Simulation summary

At the DFT (PBEsol) level, a pair made of a substitutional nickel impurity at the zirconium site and a zirconium vacancy in rock-salt zirconium(III) nitride [Fm-3m] (minimum-energy geometry along the jump path) (remark: a rival form or path lies close; not checked against measurements) shows a lowest principal value of the elastic dipole (positive if it expands the crystal) of -10.6 eV, a middle principal value of the elastic dipole (positive if it expands the crystal) of -6.4 eV and a highest principal value of the elastic dipole (positive if it expands the crystal) of -2.5 eV. At the r2SCAN-D4/SMD//B3LYP-D4 with no outer waters level, the formation of [Fe(C₃H₂O₄)₂(H₂O)₂]²⁻ from [Fe(C₃H₂O₄)(H₂O)₄] and C₃H₂O₄²⁻ with release of 2 H₂O in aqueous solution (ligand, in any protonation state: malonate) (remark: the same calculation in ωB97M-V/SMD missed its lab check; the method's mean absolute error on like measurements is 10.1 log units) shows a log10 of the binding constant at 25 °C of 10.8. At the r2SCAN with a full core hole level, an O atom (neighbours Zn at 1.91 Å (which has 4 O), Zn at 1.92 Å (4 O), Zn at 1.98 Å (4 O), Zn at 2.07 Å (4 O)) in non-crystalline In–Ga–Zn oxide with [In]:[Ga]:[Zn] = 2:1:3 (defect-free, melt-quenched sample 4, broadened by 1 eV, energy scale aligned to the experimental peak of ZnO) (remark: not checked against measurements; a learned potential made the glass) shows a peak cross-section of the O K-edge absorption (1st of 3 peaks) of 1.09 Mb, a peak cross-section of the O K-edge absorption (2nd of 3 peaks) of 0.87 Mb and a peak cross-section of the O K-edge absorption (3rd of 3 peaks) of 0.56 Mb. According to r2SCAN meta-GGA, polar orthorhombic (Pca21) HfO2 with Gd on 6.25% of the cation sites and compensating vacancies on 1.56% of the O sites (clamped to the polar phase's (111) plane at 0% biaxial strain, in its own lowest orientation, one quasi-random Hf30Gd2O63 cell) (remark: not checked against measurements) has a shortest edge of the pseudocubic cell of 5.052 Å, a middle edge of the pseudocubic cell of 5.098 Å and a longest edge of the pseudocubic cell of 5.262 Å.